Simulation summary

Within one-shot HSE06 on r²SCAN+rVV10 orbitals and geometries, a substrate-free ZrO₂ film 6 cation layers thick, cut parallel to the (101) plane of the tetragonal P42/nmc crystal (indexed on a 3.6 × 3.6 × 5.2 Å cell, with 2 H2O taken up on each face, doped with 1 La for Zr and 1 interstitial H per 45 Å² cell, dopants in the outermost cation layer) (remark: the same calculation in r2SCAN+rVV10 missed its lab check; includes a lasting rearrangement of the host) is found to have a segregation energy from the film's middle (negative if favorable) of -1.674 eV per La.

a free-standing (001) film of 6 cation layers cut from antipolar orthorhombic (Pbca) Hf0.5Zr0.5O2 (indexed on a 10.0 × 5.2 × 5.1 Å cell, Hf and Zr in alternate planes, bare, doped with 2 La for Hf and 1 O vacancy per 53 Å² cell, dopants in the second cation layer) was studied in LDA on r²SCAN+rVV10 geometries (remark: the same calculation in r2SCAN+rVV10 missed its lab check; the doped film is only metastable with the dopants in the middle), where its segregation energy from the film's middle (negative if favorable) equals -0.661 eV per La.